Relaxed structures from a DFT study of these cases:
- the etch step (*Si)2(*SiCl)CCl + Cl2(g) → (*Si)2CCl2 + *SiCl2 (Cl2 breaking the C-Si dimer bond; C in place of the reacting Si atom) on Si(100)-(2×1), with one Cl on each dimer atom
- the etch step Cl2(g) → Cl (on a further Si) + Cl (on a further Si and its neighbour Si), with the surface's Si-Si parted (the first reaction of Cl2 near the C-Si dimer bond of (*Si)2(*SiCl)CCl; C in place of the reacting Si atom) on Si(100)-(2×1), with one Cl on each dimer atom

They can include metastable forms, forms that only their symmetry keeps from distorting, and reference structures, such as a clean host or a free molecule. Many lattices were held, and may come from another functional. Learned potentials proposed many of the starting structures, and made any amorphous part.

A slab (1 C, 10 Cl, 16 H and 55 Si atoms), relaxed in r2SCAN+rVV10 with the first 32 atoms held:
82
Lattice="10.8715 0 0 0 10.8715 0 0 0 27.5" pbc="T T F"
H 0.805 0.805 6.004
H 6.24 0.804 6
H 1.913 1.913 6.004
H 7.35 1.914 6
H 3.523 3.523 6.004
H 8.958 3.522 6
H 4.63 4.63 6.004
H 10.068 4.632 6
H 0.804 6.24 6
H 6.241 6.241 6.004
H 1.914 7.35 6
H 7.348 7.348 6.004
H 3.522 8.958 6
H 8.959 8.959 6.004
H 4.632 10.068 6
H 10.066 10.066 6.004
Si 0 0 6.927
Si 5.436 0 6.927
Si 2.718 2.718 6.927
Si 8.154 2.718 6.927
Si 0 5.436 6.927
Si 5.436 5.436 6.927
Si 2.718 8.154 6.927
Si 8.154 8.154 6.927
Si 4.077 1.359 8.286
Si 9.513 1.359 8.286
Si 1.359 4.077 8.286
Si 6.795 4.077 8.286
Si 4.077 6.795 8.286
Si 9.513 6.795 8.286
Si 1.359 9.513 8.286
Si 6.795 9.513 8.286
Si 8.135 0.018 9.645
Si 5.473 2.68 9.622
Si 10.834 2.748 9.644
Si 8.192 5.411 9.649
Si 2.69 5.463 9.634
Si 0.012 8.142 9.639
Si 5.406 8.192 9.643
Si 2.744 10.833 9.649
Si 1.334 1.341 10.89
Si 4.089 4.063 10.864
Si 6.812 6.822 10.89
Si 9.508 9.515 10.937
Si 6.8 1.354 11.078
Si 9.525 4.084 11.121
Si 1.347 6.808 11.063
Si 4.07 9.5 11.123
Si 2.719 2.696 12.154
Si 5.454 5.437 12.151
Si 0.002 0.002 12.252
Si 8.151 8.152 12.256
Si 5.435 0.024 12.497
Si 8.13 2.72 12.494
Si 0.053 5.452 12.512
Si 2.702 8.102 12.514
Si 9.615 1.339 13.73
Si 3.983 1.487 13.708
Si 1.657 4.103 13.683
Si 6.67 4.175 13.698
Si 4.054 6.5 13.685
Si 9.45 6.863 13.745
Si 6.816 9.411 13.736
Si 1.291 9.579 13.746
C 3.225 4.932 14.533
Si 4.654 3.51 14.776
Si 2.223 0.529 14.931
Si 0.596 2.318 14.912
Si 7.627 5.933 14.925
Si 5.838 7.559 14.92
Si 8.638 10.39 14.937
Si 10.349 8.678 14.957
Cl 2.607 5.535 16.143
Cl 10.868 2.781 16.837
Cl 4.947 3.253 16.786
Cl 2.749 0.047 16.86
Cl 8.106 0.045 16.855
Cl 8.114 5.402 16.852
Cl 5.373 8.094 16.851
Cl 10.819 8.206 16.904
Cl 2.181 3.127 19.049
Cl 3.692 3.373 20.328

A slab (1 C, 10 Cl, 16 H and 55 Si atoms), relaxed in r2SCAN+rVV10 with the first 32 atoms held:
82
Lattice="10.8715 0 0 0 10.8715 0 0 0 27.5" pbc="T T F"
H 0.805 0.805 6.004
H 6.24 0.804 6
H 1.913 1.913 6.004
H 7.35 1.914 6
H 3.523 3.523 6.004
H 8.958 3.522 6
H 4.63 4.63 6.004
H 10.068 4.632 6
H 0.804 6.24 6
H 6.241 6.241 6.004
H 1.914 7.35 6
H 7.348 7.348 6.004
H 3.522 8.958 6
H 8.959 8.959 6.004
H 4.632 10.068 6
H 10.066 10.066 6.004
Si 0 0 6.927
Si 5.436 0 6.927
Si 2.718 2.718 6.927
Si 8.154 2.718 6.927
Si 0 5.436 6.927
Si 5.436 5.436 6.927
Si 2.718 8.154 6.927
Si 8.154 8.154 6.927
Si 4.077 1.359 8.286
Si 9.513 1.359 8.286
Si 1.359 4.077 8.286
Si 6.795 4.077 8.286
Si 4.077 6.795 8.286
Si 9.513 6.795 8.286
Si 1.359 9.513 8.286
Si 6.795 9.513 8.286
Si 8.136 0.018 9.645
Si 5.473 2.681 9.623
Si 10.833 2.748 9.643
Si 2.69 5.464 9.634
Si 0.012 8.142 9.64
Si 5.407 8.19 9.643
Si 2.743 10.833 9.65
Si 8.191 5.41 9.65
Si 1.331 1.34 10.89
Si 4.089 4.064 10.865
Si 6.812 6.82 10.893
Si 9.509 9.516 10.938
Si 6.801 1.355 11.078
Si 9.524 4.082 11.123
Si 1.345 6.806 11.063
Si 4.07 9.498 11.12
Si 2.716 2.697 12.151
Si 5.454 5.435 12.156
Si -0.001 0.005 12.257
Si 8.153 8.151 12.256
Si 5.435 0.022 12.492
Si 8.129 2.72 12.5
Si 0.052 5.449 12.513
Si 2.701 8.1 12.512
Si 9.615 1.341 13.74
Si 3.981 1.482 13.696
Si 1.654 4.099 13.686
Si 6.666 4.173 13.708
Si 4.049 6.497 13.687
Si 9.448 6.861 13.748
Si 6.819 9.414 13.731
Si 1.291 9.577 13.744
C 3.223 4.928 14.537
Si 4.645 3.498 14.776
Si 2.223 0.527 14.924
Si 0.598 2.317 14.924
Si 7.624 5.933 14.931
Si 5.838 7.562 14.91
Si 8.64 10.387 14.943
Si 10.352 8.674 14.958
Cl 2.621 5.541 16.147
Cl 4.897 3.19 16.784
Cl 5.388 8.169 16.836
Cl 2.751 0.041 16.852
Cl 8.119 0.036 16.865
Cl 0.073 2.777 16.859
Cl 8.096 5.405 16.861
Cl 10.827 8.194 16.901
Cl 4.942 5.995 19.017
Cl 4.578 4.493 20.279

A slab (1 C, 10 Cl, 16 H and 55 Si atoms), relaxed in r2SCAN+rVV10 with the first 32 atoms held:
82
Lattice="10.8715 0 0 0 10.8715 0 0 0 27.5" pbc="T T F"
H 0.805 0.805 6.004
H 6.24 0.804 6
H 1.913 1.913 6.004
H 7.35 1.914 6
H 3.523 3.523 6.004
H 8.958 3.522 6
H 4.63 4.63 6.004
H 10.068 4.632 6
H 0.804 6.24 6
H 6.241 6.241 6.004
H 1.914 7.35 6
H 7.348 7.348 6.004
H 3.522 8.958 6
H 8.959 8.959 6.004
H 4.632 10.068 6
H 10.066 10.066 6.004
Si 0 0 6.927
Si 5.436 0 6.927
Si 2.718 2.718 6.927
Si 8.154 2.718 6.927
Si 0 5.436 6.927
Si 5.436 5.436 6.927
Si 2.718 8.154 6.927
Si 8.154 8.154 6.927
Si 4.077 1.359 8.286
Si 9.513 1.359 8.286
Si 1.359 4.077 8.286
Si 6.795 4.077 8.286
Si 4.077 6.795 8.286
Si 9.513 6.795 8.286
Si 1.359 9.513 8.286
Si 6.795 9.513 8.286
Si 8.135 0.019 9.645
Si 5.474 2.679 9.622
Si 10.834 2.748 9.644
Si 8.191 5.411 9.65
Si 2.69 5.464 9.633
Si 0.011 8.143 9.64
Si 5.406 8.193 9.644
Si 2.743 10.833 9.65
Si 1.332 1.339 10.892
Si 4.09 4.064 10.864
Si 6.813 6.823 10.891
Si 9.506 9.517 10.938
Si 6.799 1.353 11.078
Si 9.524 4.082 11.12
Si 1.346 6.81 11.061
Si 4.072 9.502 11.123
Si 2.72 2.696 12.152
Si 5.456 5.436 12.151
Si 0.001 0.002 12.256
Si 8.149 8.154 12.259
Si 5.435 0.025 12.499
Si 8.129 2.719 12.495
Si 0.052 5.452 12.509
Si 2.703 8.102 12.512
Si 9.612 1.336 13.735
Si 3.983 1.488 13.707
Si 1.656 4.103 13.679
Si 6.669 4.174 13.699
Si 4.053 6.5 13.684
Si 9.45 6.862 13.744
Si 6.813 9.412 13.743
Si 1.292 9.578 13.748
C 3.221 4.932 14.533
Si 4.65 3.511 14.779
Si 2.222 0.53 14.931
Si 0.595 2.319 14.909
Si 7.626 5.932 14.923
Si 5.834 7.555 14.925
Si 8.638 10.386 14.944
Si 10.35 8.675 14.959
Cl 2.598 5.539 16.138
Cl 0.003 2.798 16.831
Cl 4.935 3.254 16.789
Cl 8.11 5.401 16.85
Cl 8.125 0.028 16.871
Cl 2.751 0.054 16.861
Cl 5.37 8.067 16.863
Cl 10.821 8.209 16.905
Cl 2.118 3.125 19.084
Cl 3.482 3.417 20.513

A slab (1 C, 10 Cl, 16 H and 55 Si atoms), relaxed in r2SCAN+rVV10 with the first 32 atoms held:
82
Lattice="10.8715 0 0 0 10.8715 0 0 0 27.5" pbc="T T F"
H 0.805 0.805 6.004
H 6.24 0.804 6
H 1.913 1.913 6.004
H 7.35 1.914 6
H 3.523 3.523 6.004
H 8.958 3.522 6
H 4.63 4.63 6.004
H 10.068 4.632 6
H 0.804 6.24 6
H 6.241 6.241 6.004
H 1.914 7.35 6
H 7.348 7.348 6.004
H 3.522 8.958 6
H 8.959 8.959 6.004
H 4.632 10.068 6
H 10.066 10.066 6.004
Si 0 0 6.927
Si 5.436 0 6.927
Si 2.718 2.718 6.927
Si 8.154 2.718 6.927
Si 0 5.436 6.927
Si 5.436 5.436 6.927
Si 2.718 8.154 6.927
Si 8.154 8.154 6.927
Si 4.077 1.359 8.286
Si 9.513 1.359 8.286
Si 1.359 4.077 8.286
Si 6.795 4.077 8.286
Si 4.077 6.795 8.286
Si 9.513 6.795 8.286
Si 1.359 9.513 8.286
Si 6.795 9.513 8.286
Si 5.477 2.674 9.624
Si 10.834 2.741 9.643
Si 8.188 5.411 9.648
Si 2.688 5.463 9.63
Si 0.002 8.15 9.637
Si 5.411 8.201 9.641
Si 2.752 10.835 9.647
Si 8.128 0.022 9.653
Si 1.338 1.334 10.887
Si 4.088 4.055 10.857
Si 6.821 6.838 10.888
Si 9.497 9.517 10.947
Si 1.343 6.815 11.044
Si 6.789 1.349 11.101
Si 9.502 4.06 11.113
Si 4.103 9.532 11.126
Si 5.453 5.448 12.119
Si 10.87 0.005 12.25
Si 2.727 2.681 12.156
Si 8.134 8.169 12.284
Si 8.109 2.707 12.529
Si 0.028 5.439 12.455
Si 2.721 8.131 12.457
Si 5.447 0.046 12.572
Si 1.622 4.115 13.613
Si 4.048 6.539 13.617
Si 6.616 4.194 13.705
Si 9.446 6.822 13.705
Si 1.324 9.578 13.702
Si 9.622 1.315 13.765
Si 3.971 1.53 13.782
Si 6.847 9.427 13.833
C 3.138 5.02 14.434
Si 4.542 3.644 14.809
Si 2.172 0.542 14.934
Si 0.584 2.356 14.902
Si 7.62 5.928 14.915
Si 5.824 7.543 14.924
Si 10.453 8.563 14.896
Si 8.797 10.283 15.002
Cl 6.863 1.755 15.728
Cl 2.382 5.764 15.924
Cl 5.593 0.48 16.626
Cl 0.061 2.867 16.827
Cl 8.099 5.367 16.838
Cl 0.086 7.997 16.811
Cl 4.617 3.691 16.861
Cl 5.298 7.953 16.878
Cl 2.503 10.86 16.9
Cl 8.74 10.505 17.059

A slab (1 C, 10 Cl, 16 H and 55 Si atoms), relaxed in r2SCAN+rVV10 with the first 32 atoms held:
82
Lattice="10.8715 0 0 0 10.8715 0 0 0 27.5" pbc="T T F"
H 0.805 0.805 6.004
H 6.24 0.804 6
H 1.913 1.913 6.004
H 7.35 1.914 6
H 3.523 3.523 6.004
H 8.958 3.522 6
H 4.63 4.63 6.004
H 10.068 4.632 6
H 0.804 6.24 6
H 6.241 6.241 6.004
H 1.914 7.35 6
H 7.348 7.348 6.004
H 3.522 8.958 6
H 8.959 8.959 6.004
H 4.632 10.068 6
H 10.066 10.066 6.004
Si 0 0 6.927
Si 5.436 0 6.927
Si 2.718 2.718 6.927
Si 8.154 2.718 6.927
Si 0 5.436 6.927
Si 5.436 5.436 6.927
Si 2.718 8.154 6.927
Si 8.154 8.154 6.927
Si 4.077 1.359 8.286
Si 9.513 1.359 8.286
Si 1.359 4.077 8.286
Si 6.795 4.077 8.286
Si 4.077 6.795 8.286
Si 9.513 6.795 8.286
Si 1.359 9.513 8.286
Si 6.795 9.513 8.286
Si 8.132 0.023 9.638
Si 5.472 2.675 9.616
Si 10.846 2.74 9.618
Si 2.701 5.461 9.632
Si 10.866 8.158 9.644
Si 8.166 5.436 9.658
Si 5.417 8.173 9.666
Si 2.754 10.828 9.651
Si 1.316 1.323 10.874
Si 4.068 4.021 10.867
Si 9.44 9.49 10.948
Si 1.372 6.833 11.037
Si 6.818 6.829 10.98
Si 6.786 1.35 11.074
Si 9.553 4.108 11.057
Si 4.103 9.52 11.135
Si 2.648 2.707 12.157
Si 5.421 5.362 12.194
Si 10.855 10.84 12.215
Si 8.223 2.682 12.411
Si 0.018 5.519 12.445
Si 7.991 8.319 12.369
Si 2.744 8.099 12.506
Si 5.428 0.07 12.553
Si 1.535 4.138 13.622
Si 7.026 4.333 13.56
Si 9.505 7.031 13.62
Si 9.625 1.309 13.703
Si 3.866 1.485 13.734
Si 4.061 6.469 13.713
Si 1.308 9.581 13.7
Si 6.618 9.645 14.159
C 3.039 5.015 14.568
Si 2.097 0.529 14.933
Si 0.523 2.355 14.887
Si 7.811 6.113 14.865
Si 10.407 8.716 14.937
Si 5.849 7.509 14.99
Si 8.717 10.412 15.02
Si 3.96 3.398 15.14
Cl 6.139 3.499 15.458
Cl 5.5 10.815 15.809
Cl 2.217 5.89 15.943
Cl 8.369 5.489 16.745
Cl 10.821 2.899 16.785
Cl 10.82 8.144 16.871
Cl 2.329 10.812 16.887
Cl 8.626 0.104 16.998
Cl 5.349 7.544 16.988
Cl 3.505 3.107 17.095

A slab (1 C, 10 Cl, 16 H and 55 Si atoms), relaxed in r2SCAN+rVV10 with the first 32 atoms held:
82
Lattice="10.8715 0 0 0 10.8715 0 0 0 27.5" pbc="T T F"
H 0.805 0.805 6.004
H 6.24 0.804 6
H 1.913 1.913 6.004
H 7.35 1.914 6
H 3.523 3.523 6.004
H 8.958 3.522 6
H 4.63 4.63 6.004
H 10.068 4.632 6
H 0.804 6.24 6
H 6.241 6.241 6.004
H 1.914 7.35 6
H 7.348 7.348 6.004
H 3.522 8.958 6
H 8.959 8.959 6.004
H 4.632 10.068 6
H 10.066 10.066 6.004
Si 0 0 6.927
Si 5.436 0 6.927
Si 2.718 2.718 6.927
Si 8.154 2.718 6.927
Si 0 5.436 6.927
Si 5.436 5.436 6.927
Si 2.718 8.154 6.927
Si 8.154 8.154 6.927
Si 4.077 1.359 8.286
Si 9.513 1.359 8.286
Si 1.359 4.077 8.286
Si 6.795 4.077 8.286
Si 4.077 6.795 8.286
Si 9.513 6.795 8.286
Si 1.359 9.513 8.286
Si 6.795 9.513 8.286
Si 8.135 0.018 9.644
Si 5.473 2.679 9.623
Si 10.834 2.747 9.643
Si 2.69 5.463 9.633
Si 0.011 8.142 9.64
Si 5.406 8.192 9.643
Si 8.191 5.411 9.65
Si 2.744 10.833 9.65
Si 1.332 1.339 10.891
Si 4.089 4.063 10.864
Si 6.811 6.822 10.891
Si 9.506 9.515 10.937
Si 6.8 1.353 11.078
Si 9.526 4.082 11.121
Si 1.347 6.808 11.063
Si 4.071 9.5 11.123
Si 2.718 2.695 12.154
Si 5.453 5.436 12.152
Si 0 0 12.254
Si 8.148 8.152 12.258
Si 5.435 0.023 12.498
Si 8.131 2.718 12.494
Si 0.054 5.45 12.511
Si 2.703 8.1 12.514
Si 9.613 1.337 13.734
Si 3.982 1.485 13.705
Si 1.658 4.101 13.686
Si 6.67 4.172 13.696
Si 4.054 6.498 13.689
Si 9.45 6.862 13.743
Si 6.813 9.41 13.741
Si 1.29 9.577 13.746
C 3.225 4.927 14.539
Si 4.655 3.505 14.776
Si 2.224 0.525 14.93
Si 0.596 2.315 14.915
Si 7.628 5.93 14.922
Si 5.837 7.554 14.926
Si 8.636 10.387 14.942
Si 10.348 8.675 14.959
Cl 2.61 5.524 16.15
Cl 10.87 2.777 16.84
Cl 4.955 3.243 16.785
Cl 8.121 5.396 16.846
Cl 2.76 0.036 16.853
Cl 8.109 0.038 16.862
Cl 5.378 8.07 16.864
Cl 10.821 8.204 16.905
Cl 2.171 3.064 19.056
Cl 3.682 3.199 20.354

A slab (1 C, 10 Cl, 16 H and 55 Si atoms), relaxed in r2SCAN+rVV10 with the first 32 atoms held:
82
Lattice="10.8715 0 0 0 10.8715 0 0 0 27.5" pbc="T T F"
H 0.805 0.805 6.004
H 6.24 0.804 6
H 1.913 1.913 6.004
H 7.35 1.914 6
H 3.523 3.523 6.004
H 8.958 3.522 6
H 4.63 4.63 6.004
H 10.068 4.632 6
H 0.804 6.24 6
H 6.241 6.241 6.004
H 1.914 7.35 6
H 7.348 7.348 6.004
H 3.522 8.958 6
H 8.959 8.959 6.004
H 4.632 10.068 6
H 10.066 10.066 6.004
Si 0 0 6.927
Si 5.436 0 6.927
Si 2.718 2.718 6.927
Si 8.154 2.718 6.927
Si 0 5.436 6.927
Si 5.436 5.436 6.927
Si 2.718 8.154 6.927
Si 8.154 8.154 6.927
Si 4.077 1.359 8.286
Si 9.513 1.359 8.286
Si 1.359 4.077 8.286
Si 6.795 4.077 8.286
Si 4.077 6.795 8.286
Si 9.513 6.795 8.286
Si 1.359 9.513 8.286
Si 6.795 9.513 8.286
Si 8.136 0.018 9.645
Si 5.474 2.679 9.622
Si 10.833 2.747 9.644
Si 8.192 5.41 9.65
Si 2.69 5.463 9.633
Si 0.01 8.143 9.64
Si 5.407 8.191 9.643
Si 2.743 10.833 9.65
Si 1.331 1.34 10.892
Si 4.09 4.063 10.862
Si 6.813 6.821 10.892
Si 9.508 9.517 10.941
Si 6.802 1.354 11.079
Si 9.524 4.082 11.123
Si 1.346 6.807 11.062
Si 4.072 9.5 11.121
Si 2.718 2.698 12.15
Si 5.456 5.434 12.151
Si -0.001 0.004 12.26
Si 8.15 8.152 12.259
Si 5.437 0.023 12.495
Si 8.131 2.718 12.5
Si 0.052 5.45 12.512
Si 2.703 8.1 12.51
Si 9.616 1.341 13.745
Si 3.983 1.485 13.697
Si 1.656 4.101 13.684
Si 6.668 4.172 13.704
Si 4.054 6.498 13.681
Si 9.45 6.861 13.747
Si 6.816 9.411 13.741
Si 1.293 9.576 13.744
C 3.224 4.932 14.532
Si 4.646 3.504 14.775
Si 2.226 0.526 14.923
Si 0.604 2.319 14.925
Si 7.623 5.933 14.926
Si 5.833 7.559 14.922
Si 8.641 10.386 14.944
Si 10.353 8.674 14.958
Cl 2.626 5.55 16.142
Cl 2.768 0.041 16.848
Cl 4.907 3.226 16.788
Cl 8.12 0.032 16.868
Cl 0.096 2.789 16.863
Cl 8.11 5.395 16.856
Cl 5.365 8.088 16.853
Cl 10.83 8.201 16.905
Cl 5.452 5.568 19.535
Cl 3.483 5.774 19.704

A slab (1 C, 10 Cl, 16 H and 55 Si atoms), relaxed in r2SCAN+rVV10 with the first 32 atoms held:
82
Lattice="10.8715 0 0 0 10.8715 0 0 0 27.5" pbc="T T F"
H 0.805 0.805 6.004
H 6.24 0.804 6
H 1.913 1.913 6.004
H 7.35 1.914 6
H 3.523 3.523 6.004
H 8.958 3.522 6
H 4.63 4.63 6.004
H 10.068 4.632 6
H 0.804 6.24 6
H 6.241 6.241 6.004
H 1.914 7.35 6
H 7.348 7.348 6.004
H 3.522 8.958 6
H 8.959 8.959 6.004
H 4.632 10.068 6
H 10.066 10.066 6.004
Si 0 0 6.927
Si 5.436 0 6.927
Si 2.718 2.718 6.927
Si 8.154 2.718 6.927
Si 0 5.436 6.927
Si 5.436 5.436 6.927
Si 2.718 8.154 6.927
Si 8.154 8.154 6.927
Si 4.077 1.359 8.286
Si 9.513 1.359 8.286
Si 1.359 4.077 8.286
Si 6.795 4.077 8.286
Si 4.077 6.795 8.286
Si 9.513 6.795 8.286
Si 1.359 9.513 8.286
Si 6.795 9.513 8.286
Si 8.126 0.02 9.647
Si 5.474 2.674 9.622
Si 10.838 2.743 9.642
Si 8.189 5.415 9.65
Si 2.693 5.458 9.633
Si 0.005 8.147 9.637
Si 5.409 8.198 9.645
Si 2.752 10.832 9.65
Si 1.342 1.337 10.889
Si 4.093 4.053 10.864
Si 6.814 6.832 10.895
Si 9.495 9.516 10.939
Si 1.349 6.815 11.047
Si 6.784 1.344 11.091
Si 9.514 4.071 11.11
Si 4.09 9.516 11.132
Si 5.459 5.433 12.14
Si 10.869 0.004 12.239
Si 2.733 2.68 12.163
Si 8.136 8.167 12.278
Si 8.113 2.71 12.492
Si 0.046 5.446 12.468
Si 2.716 8.113 12.486
Si 5.438 0.03 12.561
Si 1.645 4.116 13.634
Si 9.609 1.339 13.721
Si 6.65 4.162 13.699
Si 4.056 6.515 13.654
Si 9.449 6.835 13.709
Si 1.301 9.576 13.709
Si 3.96 1.498 13.791
Si 6.834 9.417 13.826
C 3.185 4.972 14.486
Si 4.607 3.576 14.801
Si 2.13 0.543 14.937
Si 0.562 2.367 14.88
Si 7.638 5.907 14.908
Si 5.841 7.517 14.939
Si 10.404 8.608 14.909
Si 8.753 10.352 14.966
Cl 2.489 5.637 16.04
Cl 5.538 0.334 16.256
Cl 0.051 2.895 16.8
Cl 4.862 3.542 16.834
Cl 8.144 5.374 16.83
Cl 0.008 8.066 16.836
Cl 2.338 0.049 16.923
Cl 5.359 7.861 16.909
Cl 8.663 10.817 16.969
Cl 5.533 0.352 18.25

A slab (1 C, 10 Cl, 16 H and 55 Si atoms), relaxed in r2SCAN+rVV10 with the first 32 atoms held:
82
Lattice="10.8715 0 0 0 10.8715 0 0 0 27.5" pbc="T T F"
H 0.805 0.805 6.004
H 6.24 0.804 6
H 1.913 1.913 6.004
H 7.35 1.914 6
H 3.523 3.523 6.004
H 8.958 3.522 6
H 4.63 4.63 6.004
H 10.068 4.632 6
H 0.804 6.24 6
H 6.241 6.241 6.004
H 1.914 7.35 6
H 7.348 7.348 6.004
H 3.522 8.958 6
H 8.959 8.959 6.004
H 4.632 10.068 6
H 10.066 10.066 6.004
Si 0 0 6.927
Si 5.436 0 6.927
Si 2.718 2.718 6.927
Si 8.154 2.718 6.927
Si 0 5.436 6.927
Si 5.436 5.436 6.927
Si 2.718 8.154 6.927
Si 8.154 8.154 6.927
Si 4.077 1.359 8.286
Si 9.513 1.359 8.286
Si 1.359 4.077 8.286
Si 6.795 4.077 8.286
Si 4.077 6.795 8.286
Si 9.513 6.795 8.286
Si 1.359 9.513 8.286
Si 6.795 9.513 8.286
Si 8.135 0.019 9.645
Si 5.474 2.679 9.622
Si 10.834 2.747 9.644
Si 8.191 5.411 9.65
Si 2.691 5.462 9.634
Si 0.01 8.143 9.64
Si 5.407 8.192 9.644
Si 2.744 10.834 9.65
Si 1.333 1.34 10.892
Si 4.09 4.061 10.864
Si 6.812 6.821 10.892
Si 9.506 9.516 10.939
Si 6.801 1.354 11.079
Si 9.523 4.082 11.122
Si 1.346 6.807 11.061
Si 4.072 9.501 11.122
Si 2.721 2.694 12.155
Si 5.454 5.434 12.152
Si 10.869 0.005 12.256
Si 8.149 8.153 12.258
Si 5.438 0.023 12.499
Si 8.129 2.719 12.5
Si 0.052 5.45 12.508
Si 2.703 8.101 12.508
Si 9.614 1.341 13.742
Si 3.987 1.486 13.71
Si 1.655 4.102 13.679
Si 6.666 4.174 13.704
Si 4.054 6.501 13.682
Si 9.45 6.861 13.743
Si 6.816 9.411 13.743
Si 1.29 9.575 13.74
C 3.218 4.937 14.531
Si 4.643 3.514 14.78
Si 2.217 0.528 14.918
Si 0.599 2.324 14.919
Si 7.626 5.932 14.925
Si 5.836 7.556 14.924
Si 8.641 10.387 14.945
Si 10.351 8.674 14.956
Cl 2.597 5.559 16.131
Cl 4.898 3.243 16.795
Cl 8.109 5.389 16.85
Cl 2.699 0.02 16.862
Cl 8.126 0.029 16.87
Cl 0.096 2.793 16.857
Cl 5.375 8.081 16.858
Cl 10.825 8.193 16.9
Cl 5.067 0.294 18.974
Cl 6.526 0.229 20.33

A slab (1 C, 10 Cl, 16 H and 55 Si atoms), relaxed in r2SCAN+rVV10 with the first 32 atoms held:
82
Lattice="10.8715 0 0 0 10.8715 0 0 0 27.5" pbc="T T F"
H 0.805 0.805 6.004
H 6.24 0.804 6
H 1.913 1.913 6.004
H 7.35 1.914 6
H 3.523 3.523 6.004
H 8.958 3.522 6
H 4.63 4.63 6.004
H 10.068 4.632 6
H 0.804 6.24 6
H 6.241 6.241 6.004
H 1.914 7.35 6
H 7.348 7.348 6.004
H 3.522 8.958 6
H 8.959 8.959 6.004
H 4.632 10.068 6
H 10.066 10.066 6.004
Si 0 0 6.927
Si 5.436 0 6.927
Si 2.718 2.718 6.927
Si 8.154 2.718 6.927
Si 0 5.436 6.927
Si 5.436 5.436 6.927
Si 2.718 8.154 6.927
Si 8.154 8.154 6.927
Si 4.077 1.359 8.286
Si 9.513 1.359 8.286
Si 1.359 4.077 8.286
Si 6.795 4.077 8.286
Si 4.077 6.795 8.286
Si 9.513 6.795 8.286
Si 1.359 9.513 8.286
Si 6.795 9.513 8.286
Si 5.479 2.674 9.631
Si 10.858 2.734 9.646
Si 8.166 5.41 9.643
Si 2.692 5.461 9.637
Si -0.001 8.153 9.628
Si 5.421 8.167 9.644
Si 2.744 10.86 9.642
Si 8.128 0.025 9.651
Si 1.379 1.37 10.942
Si 4.093 4.059 10.873
Si 6.783 6.777 10.941
Si 9.501 9.52 10.938
Si 1.331 6.821 11.036
Si 6.799 1.354 11.105
Si 9.492 4.052 11.062
Si 4.102 9.533 11.061
Si 0.011 0.012 12.246
Si 2.776 2.74 12.247
Si 5.413 5.378 12.244
Si 8.139 8.141 12.251
Si 10.833 5.452 12.405
Si 2.7 8.191 12.403
Si 8.159 2.709 12.511
Si 5.444 10.862 12.51
Si 1.505 4.155 13.602
Si 3.996 6.647 13.602
Si 9.431 6.839 13.716
Si 1.308 9.588 13.714
Si 9.629 1.296 13.757
Si 4.009 1.431 13.766
Si 6.715 4.144 13.766
Si 6.852 9.394 13.761
C 2.708 5.442 14.47
Si 2.194 0.533 14.941
Si 0.574 2.343 14.914
Si 7.612 5.956 14.945
Si 5.805 7.577 14.917
Si 10.417 8.602 14.906
Si 8.755 10.264 14.967
Si 5.389 2.76 15.171
Cl 6.857 1.317 15.408
Cl 1.665 6.488 15.484
Cl 3.622 4.526 15.733
Cl 0.083 2.866 16.843
Cl 5.279 8.071 16.845
Cl 2.675 0.04 16.88
Cl 8.098 5.472 16.885
Cl 10.8 8.215 16.909
Cl 8.57 10.456 17.026
Cl 5.206 2.933 17.261
